Computed values

Q: What does GGA-PBEsol give for an individual Mg atom on the (111) surface of Pt (remark: the same calculation in r2SCAN+rVV10 missed its lab check on barriers)?
A: The adatom migration barrier for hopping in the most favourable direction is 0.134 eV.

Task: estimate the RPBE ΔSCF on r2SCAN+rVV10 geometries result for an N atom (in C8H22N2Si; bonded to 2 H, C and Si) of reacted SiH2(NHtBu)2 (turned into C8H23N2Si (with H from the slab, on Ru)) on Ru(0001) with 1 ML of H in fcc sites (0.63 nm⁻² coverage) (remark: not checked against measurements; other products may be lower).
Answer: core-level N 1s binding-energy shift (relative to N bonded to H, C and Si in gaseous SiH2(NHtBu)2, after adding the adsorbate-free surface's work function) 2.21 eV